Simulation summary

Compound	Case	Theory	Remark	Energy of the transition state less that on the clean surface, both relative to the gas [eV]
reaction Mo(N(CH3)2)4* → Mo(CH3NCH2)(N(CH3)2)3* + H* on Si-terminated tetragonal MoSi2(112) precovered with 3.6 N(CH3)2 per nm²	A = 1.65 nm²	r2SCAN+rVV10//rev-vdW-DF2	the same calculation in rev-vdW-DF2 missed its lab check on clean surfaces' barriers; the clean surface was searched harder than the layer; it binds differently on the clean surface	2.43
formation of CH2OH* and H* from CH3OH* on the Ir(111) slab with EtCp preadsorbed at a surface density of 1.9 nm⁻²	A = 1.61 nm²	optB88-vdW//rev-vdW-DF2	the same calculation in rev-vdW-DF2 missed its lab check on clean surfaces' barriers; it binds differently on the clean surface; the clean surface's cell may differ in width	0.07
decomposition of H2O* to OH* + H* over Rh(211) in the presence of coadsorbed cyclopentadienyl (Cp) at 1.7 nm⁻²	A = 1.78 nm²	optB88-vdW//rev-vdW-DF2	the same calculation in rev-vdW-DF2 missed its lab check on clean surfaces' barriers; the search may have missed a lower arrangement of the layer; the clean surface's cell may differ in width	0.04
reaction Ru(C6H6)(chd)* → Ru(cyclo[CH2CHCHCHCHCH])(C6H6)* + H* on Al-terminated RuAl(100) precovered with 1.9 CH3CH(CH2)CH3 per nm²	1.61 nm² cell, chd: 1,3-cyclohexadiene	rev-vdW-DF2	this method missed its lab check on clean surfaces' barriers; it binds differently on the clean surface	0.19
reaction Ru(acac)2(CO)2* → Ru(CH3C(O)CHC(CH2)O)(acac)(CO)2* + H* on Ru(10-15) predosed with 5.9 O per nm²	1.69 nm² cell, acac: acetylacetonate	rev-vdW-DF2	this method missed its lab check on clean surfaces' barriers; the layer rearranges into a higher form than its reference, and a lower one may exist; the search may have missed a lower arrangement of the layer; it binds differently on the clean surface	2.15
H abstraction from CH3OH* forming CH2OH* and H* on Mo(321) functionalized with 1.8 acac per nm²	1.67 nm² cell, acac: acetylacetonate	rev-vdW-DF2	this method missed its lab check on clean surfaces' barriers; the layer has a lower arrangement that the search missed; the clean surface's cell may differ in width	0.02
the reaction Si3H8* → SiH3SiH2* + SiH3* on Si-terminated NbSi2(10-12) precovered with 13.7 Si per nm²	1.53 nm² cell	RPBE//rev-vdW-DF2	the layer has a lower arrangement that the search missed; it binds differently on the clean surface; the clean surface's value is doubtful	1.60
reaction Ti(N(CH3)2)2Cl2* → Ti(N(CH3)2)2Cl* + Cl* on Si-terminated C54-TiSi2(111) precovered with 13.9 H per nm²	A = 1.36 nm²	optB88-vdW//rev-vdW-DF2	the same calculation in rev-vdW-DF2 missed its lab check on clean surfaces' barriers; the surface itself rearranges; may include a further rebuilding of the surface; it binds differently on the clean surface	1.05